{"formula": "clean Ru(0001) surface", "case": "Cl atom (bonded to Ta) of intact adsorbed TaCl5, θ = 0.99 nm⁻²", "xc": "r2SCAN ΔSCF on r2SCAN+rVV10 geometries", "remark": "not checked against measurements; a charge-transfer final state, so the main line may lie higher", "chemical shift ΔEb of the Cl 2p3/2 photoelectron line against TaCl₅ vapour (Cl on Ta, 2.27 Å from its non-hydrogen neighbour) once the substrate's work function before adsorption is added [eV]": -3.47, "final-state (screening) part of the Cl 2p3/2 shift (relative to Cl bonded to Ta in gaseous TaCl5, 2.27 Å from its heavy neighbour, after adding the adsorbate-free surface's work function) [eV]": -2.00}
{"formula": "slab model of the tetragonal HfO₂ (110) surface (P42/nmc, free-standing, 8 cation layers)", "case": "orientation given for a 3.6 × 3.6 × 5.2 Å bulk cell, uncapped film at its equilibrium in-plane lattice constants, areas referred to the as-cut film", "xc": "r2SCAN+rVV10", "remark": "not checked against measurements", "lower principal in-plane strain from the bulk's lattice (positive if tensile) [%]": -2.05, "higher principal in-plane strain from the bulk's lattice (positive if tensile) [%]": -0.51, "energy gained by relaxing the in-plane lattice [meV per cation]": 17.0}
{"formula": "O-precovered Mo(110) (8.0 O per nm²) with adsorbed N₂H₄", "case": "slab cell with a surface area of 1.12 nm²", "xc": "optB88-vdW//rev-vdW-DF2", "remark": "the same calculation in rev-vdW-DF2 missed its lab check on clean surfaces", "binding energy to the surface (negative if bound) [eV]": -1.78, "change in E_ads with respect to the pristine surface (positive = less strongly bound) [eV]": -0.06}
{"formula": "MeSH adsorbed on bare cubic TaN(100), distorted", "case": "molecular adsorption, coverage 0.65 nm⁻²", "xc": "r2SCAN+rVV10", "remark": "the thin slab distorts; the surface is metastable, as it has a lower form", "net atoms-in-molecules (Bader) charge on the adsorbate [e]": 0.01, "ΔΦ_ads [eV]": -0.38}
{"formula": "Al7BN8", "sg": "Cm", "case": "interstitial O, an ordered alloy", "xc": "r2SCAN", "remark": "the guest may have taken a host atom's site; this charge state isn't settled", "O–Al nearest-neighbour bond length for charge +2 [Å]": 1.80}
{"formula": "gas-phase negative ion formation via e⁻ + SiH₂FCl → SiH₂Cl + F⁻", "xc": "CCSD(T)//ωB97X-D3(BJ)", "remark": "not checked against measurements", "Eth (thermochemical, 0 K) [eV]": 3.28}
{"formula": "F₂ on Cl-terminated Si₀.₅Ge₀.₅(100)-(2×1), with one Cl per dimer atom", "case": "coverage 0.82 per nm², reacted: split into 2 × F (on Si), 1 F-F bond opened", "xc": "ωB97M-V//r2SCAN+rVV10", "remark": "not checked against measurements; one random arrangement of the alloy; other products may be lower", "ΔE_ads, reactive, from the gas phase (exothermic < 0) [eV]": -7.18}
{"formula": "hydroxylated TiO₂ (anatase) (001), 4.7 terminal OH/nm^2", "case": "reaction O-H* + MoO2Cl2 → O-MoO2Cl* + HCl (first ligand exchange), in-plane supercell area 1.28 nm²", "xc": "HSE06-D3(BJ)//r2SCAN+rVV10", "remark": "r2SCAN+rVV10 missed its lab check on barriers; a more strongly bound state lies off this path", "energy barrier measured from the adsorbed state [eV]": 0.55, "overall energy barrier including desorption (largest rise from any state to a later one) [eV]": 0.74}